When a regular In–O bond near the a-SiO₂/a-InGaZnO₄ interface (model 2) (0.2 Å into the amorphous SiO2 from interface 2, total charge 0, reaction: In-O + H2 → In-H + H-O) is calculated with HSE06 (remark: one path at one site in one model; may include a change elsewhere in the stack; not checked against measurements), the IS energy referenced to the separated reactants, neutral site and gas-phase H₂ is 0.04 eV, the energy at the top of the minimum-energy path relative to the unreacted neutral site and isolated H₂ is 1.27 eV and the final-state energy, EFS, with the bare neutral site and H₂ in the gas phase as the energy zero is 0.98 eV.